First-principles data

B (interstitial) at the MoSi2(110)∥SiC(111) coincidence interface (tetragonal MoSi2, Si-terminated 3C-SiC), one solute atom per 0.71 nm², matched at 4:9 surface cells, rotated by 0.1°, SiC strained by -2% and -2.3% by RPBE (remark: the same calculation in r2SCAN missed its lab check; an idealized interface, with no sites tried inside the SiC; a lower, rearranged form isn't counted) => change in Griffith work of interfacial separation per solute atom (Rice-Wang, negative if embrittling), solute on the MoSi2 fracture surface 0.11 eV
interstitial O atom at the Σ5 (210)[001] symmetric tilt boundary of fluorite-structured NiSi2, one solute atom per 1.30 nm² by r²SCAN (remark: not checked against measurements; the cut leaves faces that lie above the crystal's plain ones) => change in Griffith work of interfacial separation per solute atom (Rice-Wang, negative if embrittling), solute at the energetically preferred site on either fracture surface -0.94 eV, change in ideal work of separation per area, solute in its most stable free-surface site on either side -0.12 J/m2, surface segregation energy from an interstitial site in bulk NiSi2, solute at its most stable site on either fracture surface (negative if bound) -3.00 eV
boron interstitial at the coincident-site interface joining NiAl(110) to the Ta-terminated WC-type TaN(0001) face, one solute atom per 1.51 nm², matched at 13:20 surface cells, rotated by 16.1°, TaN strained by 1.5% and -0.6% by r²SCAN (remark: this method missed its lab check; an idealized interface, with no sites tried inside the TaN; the host has moments that may be an artifact; the conductor would break within itself first) => change in Griffith work of interfacial separation per solute atom (Rice-Wang, negative if embrittling), solute on the TaN fracture surface 0.16 eV, segregation-induced change in W_sep per unit area (solute staying on the TaN fracture surface) 0.02 J/m2
Si at the Σ3 (111)[1-10] symmetric tilt grain boundary in bcc W, one solute atom per 0.70 nm² by GGA-PBEsol (remark: only its sign in r2SCAN was checked against measurements) => ΔW_sep per solute atom (Rice-Wang), as-cleaved solute site, negative for embrittlement -0.49 eV
F at the coincidence interface of Cu(111) with N-terminated TiN(111), one solute atom per 0.66 nm², matched at 4:3 surface cells, rotated by 30°, TiN strained by -2.4% and -2.4% by RPBE (remark: the same calculation in r2SCAN missed its lab check; an idealized interface, with no sites tried inside the TiN) => change in Griffith work of interfacial separation per solute atom (Rice-Wang, negative if embrittling), solute on the TiN fracture surface -2.53 eV
Zn_Ru at the Σ3 (112)[1-10] STGB in CsCl-type RuAl, one solute atom per 0.87 nm² by RPBE (remark: not checked against measurements) => change in Griffith work of interfacial separation per solute atom (Rice-Wang, negative if embrittling), solute at the energetically preferred site on either fracture surface -1.31 eV
B-doped Σ11 (332)[1-10] symmetric tilt grain boundary in bcc Mo, one solute atom per 0.93 nm² by r²SCAN (remark: only its sign was checked against measurements) => change in Griffith work of interfacial separation per solute atom (Rice-Wang, negative if embrittling), solute at the energetically preferred site on either fracture surface 0.31 eV, change in ideal work of separation per area, solute in its most stable free-surface site on either side 0.05 J/m2
Cu substituting for Sc at the coincidence interface of Al3Sc(111) with two sheets of graphene, one solute atom per 0.87 nm², matched at 3:16 surface cells, rotated by 30°, graphene strained by 1.8% and 1.8% by rev-vdW-DF2 (remark: the same calculation in r2SCAN missed its lab check; an idealized interface, with no sites tried inside the graphene) => change in Griffith work of interfacial separation per solute atom (Rice-Wang, negative if embrittling), solute on the Al3Sc fracture surface 0.00 eV